crystal & symmetry & case & functional & remark & result \\
\hline
Aurivillius-phase SrBi2Ta2O9 & Cmc2_1 & tantalum-site gallium (GaTa) & DD-RSH-CAM & - & transition level below conduction band (+2/+1) 3.67 eV; transition level below conduction band (+1/-2) 2.89 eV \\
a-In-Ga-O (In:Ga = 3:1) containing an O_i defect & - & where the defect of charge 0 is a peroxide species, first O coordinated to Ga at 2.07 Å and In at 2.25 and 2.61 Å, second to In at 2.05 and 2.19 Å & DD-PBE0 & a learned potential made the glass; not checked against measurements, and a related check on crystals missed; a single hole may be bound too weakly; one site in one model; a lower form of another sort isn't counted & transition level below conduction band (0/-1) 0.67 eV; transition level above valence band (0/-1) 2.33 eV \\
one F atom replacing one O atom in amorphous In-Ga-Zn oxide (In:Ga:Zn atomic ratio 1:3:2) & - & site-averaged value & HSE06 (relaxed in HSE06) & a learned potential made the glass; not checked against measurements; some of its traps are shallow in r2SCAN, and may ionise in a larger cell & transition level below conduction band (+1/-1) -0.33 eV \\
Cl on O's site in amorphous In-Ga-Zn oxide (In:Ga:Zn = 2:2:1) & - & at an O site originally bonded to Ga at 1.93 Å, In at 2.09 Å, Zn at 2.15 Å, In at 2.15 Å & HSE06 (relaxed in HSE06) & a learned potential made the glass; not checked against measurements; one site in one model; one of its charges may have a lower form; includes a lasting rearrangement of the glass & transition level below conduction band (+1/-1) -0.44 eV \\
an adatom of Zr on free-standing monolayer h-BN & - & - & dielectric-dependent range-separated hybrid r2SCAN & the electrons may not be bound; the conduction band edge is a weakly bound state; such values missed their lab check & transition level below conduction band (0/-1) 0.79 eV \\
F on O's site in amorphous Ga-Zn oxide (Ga:Zn = 1:1) & - & at an O site originally bonded to Ga at 1.86 Å, Ga at 1.87 Å, Zn at 1.93 Å & hybrid DFT (HSE06) & a learned potential made the glass; not checked against measurements; one site in one model; includes a lasting rearrangement of the glass & transition level below conduction band (+1/-1) -0.06 eV \\
a-In-Mg-O (In:Mg = 5:1) containing an H_i defect & - & site-averaged value & DD-PBE0 & a learned potential made the glass; not checked against measurements; some of its traps are shallow in r2SCAN, and may ionise in a larger cell & transition level below conduction band (+1/-1) -0.73 eV; transition level below conduction band (+1/-1, after any downhill hop at each charge) -0.73 eV \\
a-In-Zn-O (In:Zn = 2:1) containing an O_i defect & - & at a site where it rests at charge 0 as a peroxide ion, with O bonded to In at 2.16 Å, In at 2.36 Å, In at 2.43 Å, In at 2.57 Å, and O bonded to In at 2.20 Å, In at 2.31 Å & HSE06 (relaxed in HSE06) & a learned potential made the glass; not checked against measurements, and a related check on crystals missed; the RPA puts such levels lower in energy; one site in one model; includes a lasting rearrangement of the glass & transition level below conduction band (0/-2) 0.62 eV \\